When Ta₂NbVO₁₀ in Pm is calculated with PBEsol, the average nearest-neighbor distance around Nb (CN = 5) is 1.920 angstrom and the average nearest-neighbor distance around V (CN = 5) is 1.806 angstrom.